With transition-state theory with Eckart tunneling on PBE0-D3(BJ)//ωB97X-D3(BJ), we obtain for the abstraction Ga(CH3)3(g) + NH2(g) → Ga(CH2)(CH3)2(g) + NH3(g) a log10 k at 100 °C (high-pressure limit, k in cm³ molecule⁻¹ s⁻¹) of -14.2, a log10 k at 200 °C (high-pressure limit, k in cm³ molecule⁻¹ s⁻¹) of -14.0, a log10 k at 300 °C (high-pressure limit, k in cm³ molecule⁻¹ s⁻¹) of -13.8 and a log10 k at 400 °C (high-pressure limit, k in cm³ molecule⁻¹ s⁻¹) of -13.6.
Calculations on the gas-phase oxidative addition of HCl to Pt(CH2CHCH2)2 to form PtH(CH2CHCH2)2Cl with transition-state theory with Eckart tunneling on ωB97M-V//ωB97X-D3(BJ) (remark: this method missed its lab check on rates; may be far slower at low pressure) yield a log10 k at 100 °C (high-pressure limit, k in cm³ molecule⁻¹ s⁻¹) of -25.8, a log10 k at 200 °C (high-pressure limit, k in cm³ molecule⁻¹ s⁻¹) of -23.1, a log10 k at 300 °C (high-pressure limit, k in cm³ molecule⁻¹ s⁻¹) of -21.3 and a log10 k at 400 °C (high-pressure limit, k in cm³ molecule⁻¹ s⁻¹) of -20.0.
Calculations on the vapor-phase ligand metathesis of SnHCl3 with SiH4 giving SnH2Cl2 and SiH3Cl with transition-state theory with Eckart tunneling on ωB97M-V//ωB97X-D3(BJ) (remark: not checked against measurements) yield a log10 k at 100 °C (high-pressure limit, k in cm³ molecule⁻¹ s⁻¹) of -33.1, a log10 k at 200 °C (high-pressure limit, k in cm³ molecule⁻¹ s⁻¹) of -28.9, a log10 k at 300 °C (high-pressure limit, k in cm³ molecule⁻¹ s⁻¹) of -26.0 and a log10 k at 400 °C (high-pressure limit, k in cm³ molecule⁻¹ s⁻¹) of -24.0.
Calculations on Nb(NH2)F4 + NH3 → Nb(NH2)2F3 + HF (gas-phase protonolysis) with transition-state theory with Eckart tunneling on r²SCAN-D4//ωB97X-D3(BJ) (remark: the same calculation in ωB97M-V missed its lab check on rates) yield a log10 k at 100 °C (high-pressure limit, k in cm³ molecule⁻¹ s⁻¹) of -22.0, a log10 k at 200 °C (high-pressure limit, k in cm³ molecule⁻¹ s⁻¹) of -20.1, a log10 k at 300 °C (high-pressure limit, k in cm³ molecule⁻¹ s⁻¹) of -18.8 and a log10 k at 400 °C (high-pressure limit, k in cm³ molecule⁻¹ s⁻¹) of -17.9.
Calculations on the gas-phase oxidative addition of HBr to Mo(CO)5 to form MoHBr(CO)5 with transition-state theory with Eckart tunneling on PBE0-D3(BJ)//ωB97X-D3(BJ) (remark: the same calculation in ωB97M-V missed its lab check on rates; part of the path wasn't followed, so the barrier may be higher; overstated, as the saddle lies below the reactants; may be far slower at low pressure) yield a log10 k at 100 °C (high-pressure limit, k in cm³ molecule⁻¹ s⁻¹) of -9.6, a log10 k at 200 °C (high-pressure limit, k in cm³ molecule⁻¹ s⁻¹) of -9.6, a log10 k at 300 °C (high-pressure limit, k in cm³ molecule⁻¹ s⁻¹) of -9.9 and a log10 k at 400 °C (high-pressure limit, k in cm³ molecule⁻¹ s⁻¹) of -10.2.
Calculations on the vapor-phase ligand metathesis of ScCl3 with SiF4 giving ScCl2F and SiClF3 with transition-state theory with Eckart tunneling on PBE0-D3(BJ)//ωB97X-D3(BJ) (remark: not checked against measurements; part of the path wasn't followed, so the barrier may be higher) yield a log10 k at 100 °C (high-pressure limit, k in cm³ molecule⁻¹ s⁻¹) of -15.3, a log10 k at 200 °C (high-pressure limit, k in cm³ molecule⁻¹ s⁻¹) of -15.1, a log10 k at 300 °C (high-pressure limit, k in cm³ molecule⁻¹ s⁻¹) of -14.9 and a log10 k at 400 °C (high-pressure limit, k in cm³ molecule⁻¹ s⁻¹) of -14.7.
Calculations on the homogeneous gas reaction of IrCl(CO)2 with N2O yielding IrOCl(CO)2 and N2 by transfer of an oxygen atom with transition-state theory with Eckart tunneling on r²SCAN-D4//ωB97X-D3(BJ) (remark: the same calculation in ωB97M-V missed its lab check on rates; part of the path wasn't followed, so the barrier may be higher; needs a change of spin, so may be far slower; strong spin-orbit coupling is left out; a far lower saddle may exist) yield a log10 k (k in cm³ molecule⁻¹ s⁻¹, 100 °C, singlet path, high-pressure limit) of -24.8, a log10 k (k in cm³ molecule⁻¹ s⁻¹, 200 °C, singlet path, high-pressure limit) of -22.3, a log10 k (k in cm³ molecule⁻¹ s⁻¹, 300 °C, singlet path, high-pressure limit) of -20.6 and a log10 k (k in cm³ molecule⁻¹ s⁻¹, 400 °C, singlet path, high-pressure limit) of -19.4.
With transition-state theory with Eckart tunneling on PBE0-D3(BJ)//ωB97X-D3(BJ), we obtain for the gas-phase ligand exchange Nb((CH3)3CN)(N(CH3)2)3 + BCl3 → Nb((CH3)3CN)(N(CH3)2)2Cl + BCl2N(CH3)2 (remark: not checked against measurements; in ωB97M-V at 300 °C it's limited by collisions, so only an upper bound; overstated, as the saddle lies below the reactants) a log10 k at 100 °C (high-pressure limit, k in cm³ molecule⁻¹ s⁻¹) of -9.6, a log10 k at 200 °C (high-pressure limit, k in cm³ molecule⁻¹ s⁻¹) of -9.6, a log10 k at 300 °C (high-pressure limit, k in cm³ molecule⁻¹ s⁻¹) of -9.5 and a log10 k at 400 °C (high-pressure limit, k in cm³ molecule⁻¹ s⁻¹) of -9.5.
With transition-state theory with Eckart tunneling on PBE0-D3(BJ)//ωB97X-D3(BJ), we obtain for the gas-phase oxidative addition Ru(dmbd)(CO)2 + PH3 → RuH(dmbd)(PH2)(CO)2 (dmbd: 2,3-dimethylbutadiene) (remark: the same calculation in ωB97M-V missed its lab check on rates; a lower saddle may exist; overstated, as the saddle lies below the reactants; may be far slower at low pressure; the pair may be trapped as a complex) a log10 k at 100 °C (high-pressure limit, k in cm³ molecule⁻¹ s⁻¹) of -9.4, a log10 k at 200 °C (high-pressure limit, k in cm³ molecule⁻¹ s⁻¹) of -9.7, a log10 k at 300 °C (high-pressure limit, k in cm³ molecule⁻¹ s⁻¹) of -10.2 and a log10 k at 400 °C (high-pressure limit, k in cm³ molecule⁻¹ s⁻¹) of -10.7.
Calculations on the gas-phase protolysis Ti(N(CH3)2)2Cl2 + N2H4 → Ti(N(CH3)2)(NH2NH)Cl2 + HN(CH3)2 with transition-state theory with Eckart tunneling on PBE0-D3(BJ)//ωB97X-D3(BJ) (remark: the same calculation in ωB97M-V missed its lab check on rates) yield a log10 k at 100 °C (high-pressure limit, k in cm³ molecule⁻¹ s⁻¹) of -18.5, a log10 k at 200 °C (high-pressure limit, k in cm³ molecule⁻¹ s⁻¹) of -18.0, a log10 k at 300 °C (high-pressure limit, k in cm³ molecule⁻¹ s⁻¹) of -17.6 and a log10 k at 400 °C (high-pressure limit, k in cm³ molecule⁻¹ s⁻¹) of -17.3.
Calculations on SiH(CH3)3 + CH3CH2OH → SiH(CH3)2(OCH2CH3) + CH4 (gas-phase protonolysis) with transition-state theory with Eckart tunneling on r²SCAN-D4//ωB97X-D3(BJ) (remark: the same calculation in ωB97M-V missed its lab check on rates) yield a log10 k at 100 °C (high-pressure limit, k in cm³ molecule⁻¹ s⁻¹) of -36.8, a log10 k at 200 °C (high-pressure limit, k in cm³ molecule⁻¹ s⁻¹) of -32.2, a log10 k at 300 °C (high-pressure limit, k in cm³ molecule⁻¹ s⁻¹) of -29.1 and a log10 k at 400 °C (high-pressure limit, k in cm³ molecule⁻¹ s⁻¹) of -27.0.
With transition-state theory with Eckart tunneling on PBE0-D3(BJ)//ωB97X-D3(BJ), we obtain for Ir(cod)Cp(g) + CH3OH(g) → Ir(CH3O)(cod)(g) + CpH(g) (cod: 1,5-cyclooctadiene) (remark: the same calculation in ωB97M-V missed its lab check on rates) a log10 k at 100 °C (high-pressure limit, k in cm³ molecule⁻¹ s⁻¹) of -34.6, a log10 k at 200 °C (high-pressure limit, k in cm³ molecule⁻¹ s⁻¹) of -29.0, a log10 k at 300 °C (high-pressure limit, k in cm³ molecule⁻¹ s⁻¹) of -25.5 and a log10 k at 400 °C (high-pressure limit, k in cm³ molecule⁻¹ s⁻¹) of -23.3.
With transition-state theory with Eckart tunneling on CCSD(T)//ωB97X-D3(BJ), we obtain for the vapor-phase ligand metathesis of InCl3 with BBr3 giving InBrCl2 and BBr2Cl (remark: not checked against measurements; overstated, as the saddle lies below the reactants; its basis overbinds saddles with such heavy atoms, so the barrier is probably too low) a log10 k at 100 °C (high-pressure limit, k in cm³ molecule⁻¹ s⁻¹) of -11.5, a log10 k at 200 °C (high-pressure limit, k in cm³ molecule⁻¹ s⁻¹) of -12.2, a log10 k at 300 °C (high-pressure limit, k in cm³ molecule⁻¹ s⁻¹) of -12.7 and a log10 k at 400 °C (high-pressure limit, k in cm³ molecule⁻¹ s⁻¹) of -13.0.
Calculations on the gas-phase protolysis WHF5 + H2 → WH2F4 + HF with transition-state theory with Eckart tunneling on r²SCAN-D4//ωB97X-D3(BJ) (remark: the same calculation in ωB97M-V missed its lab check on rates) yield a log10 k at 100 °C (high-pressure limit, k in cm³ molecule⁻¹ s⁻¹) of -27.2, a log10 k at 200 °C (high-pressure limit, k in cm³ molecule⁻¹ s⁻¹) of -24.1, a log10 k at 300 °C (high-pressure limit, k in cm³ molecule⁻¹ s⁻¹) of -22.0 and a log10 k at 400 °C (high-pressure limit, k in cm³ molecule⁻¹ s⁻¹) of -20.6.
Calculations on the Sc(N(CH3)2)2(SiH3) + HN(CH3)2 product channel of the gas-phase Sc(N(CH3)2)3 + SiH4 reaction with transition-state theory with Eckart tunneling on r²SCAN-D4//ωB97X-D3(BJ) (remark: not checked against measurements) yield a log10 k at 100 °C (high-pressure limit, k in cm³ molecule⁻¹ s⁻¹) of -20.0, a log10 k at 200 °C (high-pressure limit, k in cm³ molecule⁻¹ s⁻¹) of -17.2, a log10 k at 300 °C (high-pressure limit, k in cm³ molecule⁻¹ s⁻¹) of -15.5 and a log10 k at 400 °C (high-pressure limit, k in cm³ molecule⁻¹ s⁻¹) of -14.6.
Calculations on SiH2I2 + CH3CH2OH → SiH2IOCH2CH3 + HI (gas-phase protonolysis) with transition-state theory with Eckart tunneling on PBE0-D3(BJ)//ωB97X-D3(BJ) (remark: the same calculation in ωB97M-V missed its lab check on rates) yield a log10 k at 100 °C (high-pressure limit, k in cm³ molecule⁻¹ s⁻¹) of -17.8, a log10 k at 200 °C (high-pressure limit, k in cm³ molecule⁻¹ s⁻¹) of -17.2, a log10 k at 300 °C (high-pressure limit, k in cm³ molecule⁻¹ s⁻¹) of -16.8 and a log10 k at 400 °C (high-pressure limit, k in cm³ molecule⁻¹ s⁻¹) of -16.5.
With transition-state theory with Eckart tunneling on PW6B95-D3(BJ)//ωB97X-D3(BJ), we obtain for the gas-phase ligand exchange CoCl2 + SiH2I2 → CoClI + SiH2ClI (remark: not checked against measurements) a log10 k at 100 °C (high-pressure limit, k in cm³ molecule⁻¹ s⁻¹) of -13.8, a log10 k at 200 °C (high-pressure limit, k in cm³ molecule⁻¹ s⁻¹) of -13.8, a log10 k at 300 °C (high-pressure limit, k in cm³ molecule⁻¹ s⁻¹) of -13.8 and a log10 k at 400 °C (high-pressure limit, k in cm³ molecule⁻¹ s⁻¹) of -13.8.
With transition-state theory with Eckart tunneling on ωB97M-V//ωB97X-D3(BJ), we obtain for Sn(CH3)2F2 + HF → Sn(CH3)F3 + CH4 (gas-phase protonolysis) (remark: this method missed its lab check on rates) a log10 k at 100 °C (high-pressure limit, k in cm³ molecule⁻¹ s⁻¹) of -26.5, a log10 k at 200 °C (high-pressure limit, k in cm³ molecule⁻¹ s⁻¹) of -23.7, a log10 k at 300 °C (high-pressure limit, k in cm³ molecule⁻¹ s⁻¹) of -21.8 and a log10 k at 400 °C (high-pressure limit, k in cm³ molecule⁻¹ s⁻¹) of -20.5.
With transition-state theory with Eckart tunneling on ωB97M-V//ωB97X-D3(BJ), we obtain for the vapor-phase ligand metathesis of GeH2Cl2 with BH3 giving GeH3Cl and BH2Cl (remark: not checked against measurements) a log10 k at 100 °C (high-pressure limit, k in cm³ molecule⁻¹ s⁻¹) of -18.6, a log10 k at 200 °C (high-pressure limit, k in cm³ molecule⁻¹ s⁻¹) of -17.4, a log10 k at 300 °C (high-pressure limit, k in cm³ molecule⁻¹ s⁻¹) of -16.7 and a log10 k at 400 °C (high-pressure limit, k in cm³ molecule⁻¹ s⁻¹) of -16.1.
With transition-state theory with Eckart tunneling on ωB97M-V//ωB97X-D3(BJ), we obtain for the gas-phase oxidative addition Ir(hfac)(CO) + N2H4 → Ir(hfac)(NH2)2(CO) (hfac: hexafluoroacetylacetonate) (remark: this method missed its lab check on rates; spin-contaminated; overstated, as the saddle lies below the reactants; may be far slower at low pressure) a log10 k at 100 °C (high-pressure limit, k in cm³ molecule⁻¹ s⁻¹) of -14.4, a log10 k at 200 °C (high-pressure limit, k in cm³ molecule⁻¹ s⁻¹) of -14.4, a log10 k at 300 °C (high-pressure limit, k in cm³ molecule⁻¹ s⁻¹) of -14.4 and a log10 k at 400 °C (high-pressure limit, k in cm³ molecule⁻¹ s⁻¹) of -14.3.
Calculations on the protolysis reaction NbF5(g) + CH3C(O)OH(g) → Nb(CH3C(O)O)F4(g) + HF(g) with transition-state theory with Eckart tunneling on PW6B95-D3(BJ)//ωB97X-D3(BJ) (remark: the same calculation in ωB97M-V missed its lab check on rates; overstated, as the saddle lies below the reactants) yield a log10 k at 100 °C (high-pressure limit, k in cm³ molecule⁻¹ s⁻¹) of -14.5, a log10 k at 200 °C (high-pressure limit, k in cm³ molecule⁻¹ s⁻¹) of -14.6, a log10 k at 300 °C (high-pressure limit, k in cm³ molecule⁻¹ s⁻¹) of -14.6 and a log10 k at 400 °C (high-pressure limit, k in cm³ molecule⁻¹ s⁻¹) of -14.6.
With transition-state theory with Eckart tunneling on PBE0-D3(BJ)//ωB97X-D3(BJ), we obtain for the protolysis reaction Ga(CH3)3(g) + HN(CH3)2(g) → Ga(N(CH3)2)(CH3)2(g) + CH4(g) (remark: the same calculation in ωB97M-V missed its lab check on rates) a log10 k at 100 °C (high-pressure limit, k in cm³ molecule⁻¹ s⁻¹) of -20.7, a log10 k at 200 °C (high-pressure limit, k in cm³ molecule⁻¹ s⁻¹) of -19.5, a log10 k at 300 °C (high-pressure limit, k in cm³ molecule⁻¹ s⁻¹) of -18.7 and a log10 k at 400 °C (high-pressure limit, k in cm³ molecule⁻¹ s⁻¹) of -18.0.
Calculations on the gas-phase silylation Sn(N(CH3)2)4 + SiH4 → Sn(N(CH3)2)3(SiH3) + HN(CH3)2 with transition-state theory with Eckart tunneling on PBE0-D3(BJ)//ωB97X-D3(BJ) (remark: not checked against measurements) yield a log10 k at 100 °C (high-pressure limit, k in cm³ molecule⁻¹ s⁻¹) of -25.5, a log10 k at 200 °C (high-pressure limit, k in cm³ molecule⁻¹ s⁻¹) of -22.7, a log10 k at 300 °C (high-pressure limit, k in cm³ molecule⁻¹ s⁻¹) of -20.8 and a log10 k at 400 °C (high-pressure limit, k in cm³ molecule⁻¹ s⁻¹) of -19.5.
Calculations on the gas-phase protolysis Si(CH3)(N(CH3)2)(OCH3)2 + CH3OH → Si(N(CH3)2)(OCH3)3 + CH4 with transition-state theory with Eckart tunneling on ωB97M-V//ωB97X-D3(BJ) (remark: this method missed its lab check on rates) yield a log10 k at 100 °C (high-pressure limit, k in cm³ molecule⁻¹ s⁻¹) of -38.8, a log10 k at 200 °C (high-pressure limit, k in cm³ molecule⁻¹ s⁻¹) of -34.1, a log10 k at 300 °C (high-pressure limit, k in cm³ molecule⁻¹ s⁻¹) of -30.9 and a log10 k at 400 °C (high-pressure limit, k in cm³ molecule⁻¹ s⁻¹) of -28.6.
With transition-state theory with Eckart tunneling on PW6B95-D3(BJ)//ωB97X-D3(BJ), we obtain for the gas-phase reaction Rh(Me-amd)(CO)2 + CH3 → Rh(CH3NC(CH2)NCH3)(CO)2 + CH4 (Me-amd: N,N'-dimethylacetamidinate) (remark: not checked against measurements) a log10 k at 100 °C (high-pressure limit, k in cm³ molecule⁻¹ s⁻¹) of -17.5, a log10 k at 200 °C (high-pressure limit, k in cm³ molecule⁻¹ s⁻¹) of -16.8, a log10 k at 300 °C (high-pressure limit, k in cm³ molecule⁻¹ s⁻¹) of -16.3 and a log10 k at 400 °C (high-pressure limit, k in cm³ molecule⁻¹ s⁻¹) of -15.9.
With transition-state theory with Eckart tunneling on PBE0-D3(BJ)//ωB97X-D3(BJ), we obtain for the vapor-phase ligand metathesis of TaI5 with SiH(CH3)3 giving TaHI4 and SiI(CH3)3 (remark: not checked against measurements) a log10 k at 100 °C (high-pressure limit, k in cm³ molecule⁻¹ s⁻¹) of -20.1, a log10 k at 200 °C (high-pressure limit, k in cm³ molecule⁻¹ s⁻¹) of -19.1, a log10 k at 300 °C (high-pressure limit, k in cm³ molecule⁻¹ s⁻¹) of -18.4 and a log10 k at 400 °C (high-pressure limit, k in cm³ molecule⁻¹ s⁻¹) of -17.9.
Calculations on the protolysis of Sn(N(CH3)2)4 by N2H4 in the gas phase, giving Sn(N(CH3)2)3(NH2NH) and HN(CH3)2 with transition-state theory with Eckart tunneling on PW6B95-D3(BJ)//ωB97X-D3(BJ) (remark: the same calculation in ωB97M-V missed its lab check on rates) yield a log10 k at 100 °C (high-pressure limit, k in cm³ molecule⁻¹ s⁻¹) of -19.7, a log10 k at 200 °C (high-pressure limit, k in cm³ molecule⁻¹ s⁻¹) of -18.7, a log10 k at 300 °C (high-pressure limit, k in cm³ molecule⁻¹ s⁻¹) of -17.9 and a log10 k at 400 °C (high-pressure limit, k in cm³ molecule⁻¹ s⁻¹) of -17.3.
With transition-state theory with Eckart tunneling on PW6B95-D3(BJ)//ωB97X-D3(BJ), we obtain for the abstraction Ta(CH3)3Cl2(g) + GeH3(g) → Ta(CH3)3Cl(g) + GeH3Cl(g) (remark: not checked against measurements; a structure keeps a stray imaginary mode; strong spin-orbit coupling is left out) a log10 k at 100 °C (high-pressure limit, k in cm³ molecule⁻¹ s⁻¹) of -17.0, a log10 k at 200 °C (high-pressure limit, k in cm³ molecule⁻¹ s⁻¹) of -16.3, a log10 k at 300 °C (high-pressure limit, k in cm³ molecule⁻¹ s⁻¹) of -15.8 and a log10 k at 400 °C (high-pressure limit, k in cm³ molecule⁻¹ s⁻¹) of -15.4.
With transition-state theory with Eckart tunneling on ωB97M-V//ωB97X-D3(BJ), we obtain for the gas-phase oxidative addition of H2S to Ni(CO)3 to form NiH(SH)(CO)3 (remark: this method missed its lab check on rates; may be far slower at low pressure) a log10 k at 100 °C (high-pressure limit, k in cm³ molecule⁻¹ s⁻¹) of -26.9, a log10 k at 200 °C (high-pressure limit, k in cm³ molecule⁻¹ s⁻¹) of -24.0, a log10 k at 300 °C (high-pressure limit, k in cm³ molecule⁻¹ s⁻¹) of -22.0 and a log10 k at 400 °C (high-pressure limit, k in cm³ molecule⁻¹ s⁻¹) of -20.6.
Calculations on gas-phase Ir(acac)(CO)2 + CH3SH → Ir(CH3S)(CO)2 + Hacac (Hacac: acetylacetone (enol), acac: acetylacetonate) with transition-state theory with Eckart tunneling on r²SCAN-D4//ωB97X-D3(BJ) (remark: the same calculation in ωB97M-V missed its lab check on rates; in ωB97M-V at 300 °C it's limited by the products' separation, so only an upper bound; part of the path wasn't followed, so the barrier may be higher) yield a log10 k at 100 °C (high-pressure limit, k in cm³ molecule⁻¹ s⁻¹) of -22.5, a log10 k at 200 °C (high-pressure limit, k in cm³ molecule⁻¹ s⁻¹) of -19.5, a log10 k at 300 °C (high-pressure limit, k in cm³ molecule⁻¹ s⁻¹) of -17.5 and a log10 k at 400 °C (high-pressure limit, k in cm³ molecule⁻¹ s⁻¹) of -16.2.
With transition-state theory with Eckart tunneling on r²SCAN-D4//ωB97X-D3(BJ), we obtain for the gas-phase protolysis Ta(CH3)3Cl2 + PH3 → Ta(CH3)2(PH2)Cl2 + CH4 (remark: the same calculation in ωB97M-V missed its lab check on rates) a log10 k at 100 °C (high-pressure limit, k in cm³ molecule⁻¹ s⁻¹) of -26.5, a log10 k at 200 °C (high-pressure limit, k in cm³ molecule⁻¹ s⁻¹) of -23.9, a log10 k at 300 °C (high-pressure limit, k in cm³ molecule⁻¹ s⁻¹) of -22.1 and a log10 k at 400 °C (high-pressure limit, k in cm³ molecule⁻¹ s⁻¹) of -20.8.
Calculations on the Hf(N(CH3)2)3(SiHCl2) + HN(CH3)2 product channel of the gas-phase Hf(N(CH3)2)4 + SiH2Cl2 reaction with transition-state theory with Eckart tunneling on ωB97M-V//ωB97X-D3(BJ) (remark: not checked against measurements; part of the path wasn't followed, so the barrier may be higher) yield a log10 k at 100 °C (high-pressure limit, k in cm³ molecule⁻¹ s⁻¹) of -25.2, a log10 k at 200 °C (high-pressure limit, k in cm³ molecule⁻¹ s⁻¹) of -23.1, a log10 k at 300 °C (high-pressure limit, k in cm³ molecule⁻¹ s⁻¹) of -21.8 and a log10 k at 400 °C (high-pressure limit, k in cm³ molecule⁻¹ s⁻¹) of -20.8.